[r2SCAN] ZnPt₆Pd₅ [Immm, No. 71]: magnetic moment = 0.00 μB per atom
[r²SCAN+rVV10] TcCs₂BrCl₅ [I4mm, No. 107]: mean Bader basin volume (Cs) = 35.3 Å³, mean Bader basin volume (Tc) = 12.6 Å³, mean Bader basin volume (Br) = 34.0 Å³, mean Bader basin volume (Cl) = 30.2 Å³
[r2SCAN] Ni₄La₂LiSi₃ [P4̄m2, No. 115]: unscreened plasma energy of free electrons = 3.55 eV, least unscreened plasma energy over polarisations = 2.52 eV, lowest plasmon = 14.65 eV, plasmonic quality −ε1/ε2 at 633 nm = 0.17, sunlight absorbed by an opaque piece = 44 %, daylight through a 10 nm film = 34 %
[r2SCAN] Ba3Sr [P4/mmm]: width of hyperbolic range = 0.00 eV, mean interband ε2 from 800 to 2500 nm = 21
[r2SCAN] GaCsSiO₄ [P6₃, No. 173]: mean Bader charge (Cs) = 0.88 e, mean Bader charge (Ga) = 2.03 e, mean Bader charge (Si) = 3.33 e, mean Bader charge (O) = -1.56 e
[r²SCAN+rVV10 shifted to the HSE06 gap] Cd₂Ba₂As₂O [P6₃/mmc, No. 194]: calculated onset above band gap = 0.04 eV, onset of direct absorption at 10 per μm = 2.22 eV, direct absorption at 589 nm = 8.5 per μm, efficiency of an ideal solar cell 0.5 μm thick by direct absorption = 29.8 %
[r2SCAN] Cu5AuZn7 [Imm2]: states at Fermi level with spin-orbit coupling = 0.25 per eV per atom
[r²SCAN+rVV10] CsRbLi4As2 [Pmm2]: electron effective mass = 0.28 electron masses
[r2SCAN] InZn₃Sr₂Ge₄ [P4̄m2, No. 115]: absorption of a small sphere in water (400 to 700 nm) = 11 μm²/μm³, absorption of a small sphere in water (700 to 1350 nm) = 5.7 μm²/μm³
[r²SCAN shifted to the HSE06 gap] SrLiB₉O₁₅ [R3c, No. 161]: onset of direct absorption at 1 per μm = 8.09 eV, calculated onset above band gap = 0.62 eV, onset of direct absorption at 10 per μm = 8.97 eV, direct absorption at 589 nm = 0.00 per μm, efficiency of an ideal solar cell 0.5 μm thick by direct absorption = 0.0 %
[r2SCAN] SnPt₅Ge [P4/mmm, No. 123]: resistivity times mean free path along worst axis = 44.2 ×10⁻¹⁶ Ω m²
[r2SCAN] Mo3Pt2N [P4132]: electrons per atom (filled shells, Mo 4d) = 5.0, band centre from the Fermi level (filled shells, Mo 4d) = -3.14 eV, electrons per atom (filled shells, Pt 5d) = 8.8, band centre from the Fermi level (filled shells, Pt 5d) = -4.24 eV, electrons per atom (filled shells, N 2p) = 4.0, band centre from the Fermi level (filled shells, N 2p) = -6.07 eV